Compound & Space group & System & Theory & Remark & Result \\
\hline
Hf-doped (10-11)[1-210] symmetric tilt GB in hcp Ru & - & area per solute atom of 0.66 nm² & r2SCAN meta-GGA & this method missed its lab check & segregation energy at the most stable site, relative to a substitutional site in bulk Ru (negative = favorable segregation) -0.52 eV \\
a free-standing (111) film of 8 cation layers cut from polar orthorhombic (Pca21) ZrO2 & - & polar axis c, with 4 × (O replaced by 2 F) on each face per 46 Å² cell & r2SCAN+rVV10 & not checked against measurements & average net cation charge from Bader analysis in cation layer 1, counted from the face with positive bound charge 2.75 e; average net cation charge from Bader analysis in cation layer 2, counted from the face with positive bound charge 2.69 e; average net cation charge from Bader analysis in cation layer 3, counted from the face with positive bound charge 2.68 e; average net cation charge from Bader analysis in cation layer 4, counted from the face with positive bound charge 2.68 e; average net cation charge from Bader analysis in cation layer 5, counted from the face with positive bound charge 2.69 e; average net cation charge from Bader analysis in cation layer 6, counted from the face with positive bound charge 2.68 e \\
an adlayer of CH3 on Ni(111) & - & 0.85 nm² cell & rev-vdW-DF2 & not checked against measurements & average E_ads at 1.2 adsorbates/nm², negative for exothermic adsorption -2.19 eV; average E_ads at 3.5 adsorbates/nm², negative for exothermic adsorption -2.14 eV; average E_ads at 4.7 adsorbates/nm², negative for exothermic adsorption -2.12 eV; average E_ads at 5.9 adsorbates/nm², negative for exothermic adsorption -2.06 eV; average E_ads at 7.1 adsorbates/nm², negative for exothermic adsorption -1.99 eV; average E_ads at 8.3 adsorbates/nm², negative for exothermic adsorption -1.95 eV \\
the Σ3 (112)[1-10] symmetric tilt grain boundary in rock-salt TaC & - & - & RPBE & not checked against measurements & grain boundary formation energy 2.005 J m-2 \\
Pt2Si & I4/mmm & interstitial N & DFT (PBEsol) & not checked against measurements & formation energy relative to the most stable N site in the extreme Pt-rich limit, where a native defect has zero formation energy 0.00 eV; formation energy relative to the most stable N site in the extreme Si-rich limit, where a native defect has zero formation energy 1.49 eV; formation energy above that of the most favorable N site, for chemical potentials at the middle of their allowed range 0.72 eV \\
monoclinic IGZO (InGaZnO4) & No. 10 & iridium at the gallium position (Ir(Ga)), chemically ordered cations, lowest-energy relaxed structure in each charge state & HSE06 hybrid DFT & the supercell may bias an open shell's anisotropy; not checked against measurements & hydrostatic strain-induced shift in formation energy for charge state q = 0 at ΔV/V = -1.5% 95 meV; hydrostatic strain-induced shift in formation energy for charge state q = 0 at ΔV/V = +1.5% -92 meV; strain-induced shift in formation energy under -2% in-plane biaxial strain on (001), charge state q = 0 192 meV; strain-induced shift in formation energy under +2% in-plane biaxial strain on (001), charge state q = 0 -139 meV; formation energy change ΔE_form of the defect in charge state 0 (uniaxial stress ∥ [100], -1% strain) -3 meV; formation energy change ΔE_form of the defect in charge state 0 (uniaxial stress ∥ [100], +1% strain) -8 meV \\
hexagonal Ni1 P1 Rh1 & No. 189 & r2SCAN-relaxed structure & LAK & - & ρ₀λ product along a (constant mean free path approximation) 18.7 ×10⁻¹⁶ Ω m²; resistivity–mean free path product for transport along c, constant-λ approximation 19.1 ×10⁻¹⁶ Ω m²; ρλ product (constant mean free path, from the direction-averaged conductivity) 18.9 ×10⁻¹⁶ Ω m² \\
W (110), bare & - & reaction Mo(NtBu)2(NMe2)2 → Mo(NtBu)2(NMe2)* + NMe2* (Mo(NtBu)2(NMe2)2 = bis(tert-butylimido)bis(dimethylamido)molybdenum) at a full inhibitor layer of 3-hexyne (bound by hexyne → C6H9* + ½ H2; 3.4 per nm²), 1.48 nm² of surface per supercell & r2SCAN+rVV10 & - & q_B(reacting W, TS) from Bader charge analysis 0.65 e; q_B(reacting Mo, TS) from Bader charge analysis 2.08 e; q_B(reacting N, TS) from Bader charge analysis -1.18 e \\
amorphous Al2O3 with 7.2×10¹⁴ OH/cm² & - & reaction PCl3 → PCl2* + Cl*, 1.11 nm² of surface per supercell & ωB97M-V//r2SCAN+rVV10 & r2SCAN+rVV10 missed its lab check on barriers; a lower path may exist; one patch of a glass that a learned potential made; the slab has a lower form & transition-state energy referenced to the reactants at infinite separation 0.47 eV \\
hydroxylated monoclinic HfO2(001), with 7.6 bridging OH per nm² & - & reaction O-H* + InMe3 → O-InMe2* + CH4 (first ligand exchange), simulation box cross-sectional area: 1.06 nm2 & r2SCAN+rVV10 & not checked against measurements & energy of adsorption of the unreacted species (exothermic taken as negative) -1.20 eV; reaction energy with reactants and products at infinite separation -2.20 eV; ΔE (separated reactants → adsorbed products, before desorption) -2.46 eV; volatile by-product desorption energy 0.27 eV \\
reaction Pt(CH3)3Cp(g) + SiH3N(CH3)2(g) → PtSi(s) + CpH(g) + CH3NCH2(g) + 3/2 C2H4(g) + 3 H2(g) & - & - & r2SCAN+rVV10//rev-vdW-DF2 & this method missed its lab check, putting depositions too far uphill & E_elec(products) − E_elec(reactants) 0.51 eV; ΔG at 200 °C with each gas at 1 bar -2.67 eV; ΔG at 300 °C with each gas at 1 bar -3.22 eV; ΔG at 400 °C with each gas at 1 bar -3.77 eV \\
gas-phase reaction Nb(OiPr)5 → NbH(OiPr)4 + Me2CO & - & - & ωB97M-V//PBE0-D3(BJ) & not checked against measurements; the saddle lies below the separated products & one-step enthalpic barrier at 298 K 146.3 kJ mol⁻¹; G_TS − G_reactants at 298 K and 1 bar, single step 151 kJ mol⁻¹; G_TS − G_reactants at 500 K and 1 bar, single step 154 kJ mol⁻¹; G_TS − G_reactants at 700 K and 1 bar, single step 155 kJ mol⁻¹ \\
decomposition of surface-bound CFCO to surface-bound CCO and fluorine adatom on Cu(111) & - & - & r2SCAN+rVV10//rev-vdW-DF2 & not checked against measurements & ΔE_rxn (species adsorbed separately) -1.73 eV \\
an O vacancy near the interface of HfO2/SiO2 on Si(001) & - & 2.6 Å into the amorphous SiO2 from interface 1, the upper (001) face of Si against SiO2, total charge 0, reaction: among the atoms of Si-Si + HF, a step that breaks F-H and forms Hf-O, O-Hf, Si-H and Si-F & r2SCAN+rVV10 & one path at one site in one model; the reactants have a lower arrangement; not checked against measurements & E_FS − E_IS -3.68 eV \\
methylated a-SiO2 slab modeling SiOCH, bearing 2.8 Si-CH3 groups and 1.4 OH groups per nm² & - & reaction Ru(chd)(CO)3 → Ru(chd)(CO)2* + CO (Ru(chd)(CO)3 = tricarbonyl(1,3-cyclohexadiene)ruthenium) at a full inhibitor layer of acetic acid (bound by AcOH + OH* → C2H3O2* + H2O; 0.7 per nm²), surface cell area 1.45 nm², p = 10 Pa & transition-state theory on optB88-vdW//r2SCAN+rVV10 & not checked against measurements; one patch of a glass that a learned potential made; the slab may have a lower form; with estimated vibrations & −k_B d ln k_des/d(1/T) of the gaseous product at 250 °C 0.30 eV; log10 of the first-order rate constant for desorption of the gaseous product in s⁻¹ at 250 °C 11.8 \\
an antiparallel bilayer of ZrSe2 in AbC AcB stacking & - & under a vertical pressure of 1 GPa, sites lettered from the bottom, anions in capitals & rev-vdW-DF2 with spin-orbit coupling & not checked against measurements & valence-band maximum (VBM) at Γ vs. vacuum above the slab -5.494 eV; fraction of the VBM state localized on layer 1 from the bottom 76 %; fraction of the VBM state localized on layer 2 from the bottom 24 %; energy of the conduction band bottom at M with the top-side vacuum level set to zero -5.326 eV; proportion of the conduction-band-edge state localised in layer 1 from the bottom 2 %; proportion of the conduction-band-edge state localised in layer 2 from the bottom 98 % \\